First-principles data

crystal  case  theory  remark  result
NH-terminated TiN(111) (a full NH monolayer on the sites of the next N layer)  reaction N-H* + RuCp2 → N-Ru(C5H5)* + CpH (RuCp2 = bis(cyclopentadienyl)ruthenium), surface cell area 0.93 nm², p = 10 Pa  transition-state theory on rev-vdW-DF2//r2SCAN+rVV10  this method missed its lab check on sticking probabilities  kB T² d ln k/dT for the reaction from the adsorbed state at 250 °C 2.94 eV; decadic logarithm of the rate coefficient in s⁻¹ for reaction out of the adsorbed state at 250 °C -14.7; log10 of the backward rate constant (s⁻¹) at 250 °C 7.3; log10 of the reaction probability per surface collision at 250 °C -27.1
bare Ru(10-10) surface  reaction [C6H6N]* + MoCl5 → Cl* + [C6H6N]MoCl4* at a full inhibitor layer of aniline (bound by aniline → C6H6N* + ½ H2; 3.3 per nm²), surface cell area 0.92 nm², p = 10 Pa  transition-state theory on optB88-vdW//r2SCAN+rVV10  not checked against measurements; each molecule is taken to wait as the bound ion; its electronic state is in doubt; r2SCAN+rVV10's magnetism here may be an artefact; the adsorbed precursor is ionized, so this holds only at about one per cell; with estimated vibrations  kB T² d ln k/dT for the reaction from the adsorbed state at 400 °C 0.62 eV; decadic logarithm of the rate coefficient in s⁻¹ for reaction out of the adsorbed state at 400 °C 6.3; log10 of the forward rate per site in s⁻¹ at 400 °C, ignoring the reverse reaction 4.1
amorphous HfO2 with 6.7 OH/nm²  reaction O-H* + ZrCl4 → O-ZrCl3* + HCl at a full inhibitor layer of butanethiol (bound by BuSH + OH* → C4H9S* + H2O; 3.3 per nm²), less one molecule per cell,, surface cell area 1.19 nm², p = 10 Pa  transition-state theory on ωB97M-V//r2SCAN+rVV10  not checked against measurements; an unconfirmed saddle; one patch of a glass that a learned potential made; with estimated vibrations  kB T² d ln k/dT for the reaction from the adsorbed state at 250 °C 1.07 eV; decadic logarithm of the rate coefficient in s⁻¹ for reaction out of the adsorbed state at 250 °C 2.8; log10 of the backward rate constant (s⁻¹) at 250 °C 11.8; log10 of the reaction probability per surface collision at 250 °C 0.0
bare Cu(111) surface  reaction C6H5S* + H2O → PhSH + OH* at a full inhibitor layer of benzenethiol (bound by PhSH → C6H5S* + ½ H2; 5.4 per nm²), surface cell area 1.48 nm², p = 10 Pa  transition-state theory on rev-vdW-DF2//r2SCAN+rVV10  r2SCAN+rVV10 missed its lab check on layers' densities and losses; includes a rearrangement of the surface  kB T² d ln k/dT for the reaction from the adsorbed state at 250 °C 0.48 eV; decadic logarithm of the rate coefficient in s⁻¹ for reaction out of the adsorbed state at 250 °C 8.7
amorphous SiO2 with 4.1 OH/nm²  reaction CCTBA → Co2(CO)5(C6H10)* + CO (CCTBA = dicobalt hexacarbonyl tert-butylacetylene) at a full inhibitor layer of (dimethylamino)trimethylsilane (bound by SiMe3(NMe2) + H* → SiC3H9* + C2H7N; 2.8 per nm²), less one molecule per cell,, surface cell area 1.45 nm², p = 10 Pa  transition-state theory on rev-vdW-DF2//r2SCAN+rVV10  not checked against measurements; from a constrained structure, not a true saddle; one patch of a glass that a learned potential made; the slab has a lower form; with estimated vibrations  kB T² d ln k/dT for the reaction from the adsorbed state at 250 °C 1.54 eV; decadic logarithm of the rate coefficient in s⁻¹ for reaction out of the adsorbed state at 250 °C -0.3; log10 of the backward rate constant (s⁻¹) at 250 °C 11.7; log10 of the reaction probability per surface collision at 250 °C -12.7
amorphous Al2O3 with 7.2 OH/nm²  reaction O-H* + GaCl3 → O-GaCl2* + HCl at a full inhibitor layer of aniline (bound by aniline + OH* → C6H6N* + H2O; 4.5 per nm²), surface cell area 1.11 nm², p = 10 Pa  transition-state theory on rev-vdW-DF2//r2SCAN+rVV10  not checked against measurements; from a constrained structure, not a true saddle; one patch of a glass that a learned potential made; the slab has a lower form; the top may be a constrained point on the way into the layer; with estimated vibrations  kB T² d ln k/dT for the reaction from the adsorbed state at 250 °C 1.65 eV; decadic logarithm of the rate coefficient in s⁻¹ for reaction out of the adsorbed state at 250 °C -2.8; log10 of the backward rate constant (s⁻¹) at 250 °C 2.5; log10 of the reaction probability per surface collision at 250 °C -18.0
Ge(100)-2×1:H, with a single H on every dimer atom  reaction Ge-H* + MoO2Cl2 → Ge-Cl* + MoHO2Cl, surface cell area 1.28 nm², p = 10 Pa  transition-state theory on rev-vdW-DF2//r2SCAN+rVV10  this method missed its lab check on sticking probabilities  kB T² d ln k/dT for the reaction from the adsorbed state at 250 °C 0.74 eV; decadic logarithm of the rate coefficient in s⁻¹ for reaction out of the adsorbed state at 250 °C 5.0; log10 of the backward rate constant (s⁻¹) at 250 °C 10.7; log10 of the reaction probability per surface collision at 250 °C -8.8
bare W(110) surface  reaction WOCl4 → WOCl3* + Cl* at a full inhibitor layer of aniline (bound by aniline → C6H6N* + ½ H2; 2.7 per nm²), surface cell area 1.48 nm², p = 10 Pa  transition-state theory on r2SCAN+rVV10  not checked against measurements; each molecule is taken to wait as the bound ion; from a constrained structure, not a true saddle; the adsorbed precursor is ionized, so this holds only at about one per cell; with estimated vibrations  kB T² d ln k/dT for the reaction from the adsorbed state at 400 °C 0.46 eV; log10 of the attempt frequency for reaction from the adsorbed state in s⁻¹ at 400 °C 12.2; decadic logarithm of the rate coefficient in s⁻¹ for reaction out of the adsorbed state at 400 °C 8.8; log10 of the forward rate per site in s⁻¹ at 400 °C, ignoring the reverse reaction 4.0
bare Pt(111) surface  reaction MoO2Cl2 → MoO2Cl* + Cl* at a full inhibitor layer of acetic acid (bound by AcOH → C2H3O2* + ½ H2; 7.2 per nm²), surface cell area 1.67 nm², p = 10 Pa  transition-state theory on r2SCAN+rVV10  not checked against measurements; an inhibitor lifts off the surface, over an unknown barrier; from a constrained structure, not a true saddle; includes a rearrangement of the surface; the inhibitors move aside, over an unknown barrier; the top may be a constrained point on the way into the layer; with estimated vibrations  kB T² d ln k/dT for the reaction from the adsorbed state at 400 °C 0.99 eV; log10 of the attempt frequency for reaction from the adsorbed state in s⁻¹ at 400 °C 12.6; decadic logarithm of the rate coefficient in s⁻¹ for reaction out of the adsorbed state at 400 °C 5.2; log10 of the backward rate constant (s⁻¹) at 400 °C 5.0; log10 of the forward rate per site in s⁻¹ at 400 °C, ignoring the reverse reaction -3.6
bare c-TaN(100) (distorted)  reaction Hf(NEtMe)4 → C12H31HfN4* + H* (by C-H scission, on the surface's metal atoms; Hf(NEtMe)4 = tetrakis(ethylmethylamido)hafnium), surface cell area 1.54 nm², p = 10 Pa  transition-state theory on optB88-vdW//r2SCAN+rVV10  r2SCAN+rVV10 missed its lab check on sticking probabilities; a structure isn't fully relaxed; its electronic state is in doubt; the ideal slab's distortion is peculiar to this cell; with estimated vibrations  kB T² d ln k/dT for the reaction from the adsorbed state at 250 °C 1.01 eV; decadic logarithm of the rate coefficient in s⁻¹ for reaction out of the adsorbed state at 250 °C 3.3; log10 of the backward rate constant (s⁻¹) at 250 °C -5.4; log10 of the reaction probability per surface collision at 250 °C 0.0
β-Si3N4(0001) with 6.0 OH and 6.0 NH per nm², carrying the product of O-H* + Ru(dmpd)2 → O-Ru(dmpd)* + Hdmpd  reaction Ru(dmpd)* + H2 → RuH* + Hdmpd, 1.50 nm² cell, gas at 10 Pa  transition-state theory on rev-vdW-DF2//r2SCAN+rVV10  not checked against measurements; a spin crossing wasn't calculated; the precursor's own reaction is doubtful; the saddle may be that of another motion; the slab has a lower form  kB T² d ln k/dT for the reaction from the adsorbed state at 250 °C 0.40 eV; decadic logarithm of the rate coefficient in s⁻¹ for reaction out of the adsorbed state at 250 °C 10.0; log10 of the backward rate constant (s⁻¹) at 250 °C 11.5; log10 of the forward rate per site in s⁻¹ at 250 °C, ignoring the reverse reaction 0.6
bare Mo(110) surface  reaction MoO2Cl2 → MoOCl2* + O* at a full inhibitor layer of (dimethylamino)dimethyl(octyl)silane (bound by SiMe2(nOct)(NMe2) → SiC12H28N* + ½ H2; 2.6 per nm²), surface cell area 1.54 nm², p = 10 Pa  transition-state theory on optB88-vdW//r2SCAN+rVV10  not checked against measurements; from a constrained structure, not a true saddle; the adsorbed precursor is ionized, so this holds only at about one per cell; the top may be a constrained point on the way into the layer; with estimated vibrations  kB T² d ln k/dT for the reaction from the adsorbed state at 400 °C 0.87 eV; decadic logarithm of the rate coefficient in s⁻¹ for reaction out of the adsorbed state at 400 °C 5.3
amorphous Si2N2O with surface coverages of 1.7 nm⁻² for NH2, 3.4 nm⁻² for OH and 3.4 nm⁻² for NH  reaction O-H* + Hf(MeCp)2Me(OMe) → O-Hf(MeCp)2Me* + MeOH (Hf(MeCp)2Me(OMe) = methoxo(methyl)bis(methylcyclopentadienyl)hafnium), surface cell area 1.18 nm², p = 10 Pa  transition-state theory on optB88-vdW//r2SCAN+rVV10  r2SCAN+rVV10 missed its lab check on sticking probabilities; its edge-sharing tetrahedra may be unusually reactive; one patch of a glass that a learned potential made; the slab has a lower form  kB T² d ln k/dT for the reaction from the adsorbed state at 250 °C 0.63 eV; decadic logarithm of the rate coefficient in s⁻¹ for reaction out of the adsorbed state at 250 °C 5.1; log10 of the backward rate constant (s⁻¹) at 250 °C 12.8; log10 of the reaction probability per surface collision at 250 °C -1.6
OH/H-terminated Si(100)-(2×1) (one of each per dimer, all OH on the same side of the dimer row)  reaction Si-H* + MoCl5 → Si-Cl* + MoHCl4 at a full inhibitor layer of (dimethylamino)trimethylsilane (bound by SiMe3(NMe2) + H* → SiC3H9* + C2H7N; 3.4 per nm²), surface cell area 1.18 nm², p = 10 Pa  transition-state theory on rev-vdW-DF2//r2SCAN+rVV10  not checked against measurements; from a constrained structure, not a true saddle; with estimated vibrations  kB T² d ln k/dT for the reaction from the adsorbed state at 400 °C 3.83 eV; decadic logarithm of the rate coefficient in s⁻¹ for reaction out of the adsorbed state at 400 °C -16.2; log10 of the reaction probability per surface collision at 400 °C -29.3
native oxide of Co metal (wurtzite CoO(0001) model, 5.7 bridging OH groups per nm²)  reaction SiMe2(NMe2)2 → SiMe2(NMe2)* + NMe2* (SiMe2(NMe2)2 = bis(dimethylamino)dimethylsilane), surface cell area 1.40 nm², p = 10 Pa  transition-state theory on r2SCAN+rVV10  this method missed its lab check on sticking probabilities; includes a rearrangement of the surface  kB T² d ln k/dT for the reaction from the adsorbed state at 250 °C 0.83 eV; log10 of the attempt frequency for reaction from the adsorbed state in s⁻¹ at 250 °C 14.8; decadic logarithm of the rate coefficient in s⁻¹ for reaction out of the adsorbed state at 250 °C 6.9; log10 of the forward rate per site in s⁻¹ at 250 °C, ignoring the reverse reaction -1.1
disordered RuO2/Ru(0001) with 3.8 OH nm⁻², a stand-in for ruthenium's native oxide  reaction C4H9S* + H2O → BuSH + OH* at a full inhibitor layer of butanethiol (bound by BuSH + OH* → C4H9S* + H2O; 3.8 per nm²), surface cell area 1.57 nm², p = 10 Pa  transition-state theory on optB88-vdW//r2SCAN+rVV10  r2SCAN+rVV10 missed its lab check on layers' densities and losses; a higher saddle may lie on the way; a structure isn't fully relaxed; its electronic state is in doubt; one patch of a glass that a learned potential made  kB T² d ln k/dT for the reaction from the adsorbed state at 250 °C 1.75 eV; decadic logarithm of the rate coefficient in s⁻¹ for reaction out of the adsorbed state at 250 °C -2.7; log10 of the backward rate constant (s⁻¹) at 250 °C 12.7; log10 of the reaction probability per surface collision at 250 °C -13.9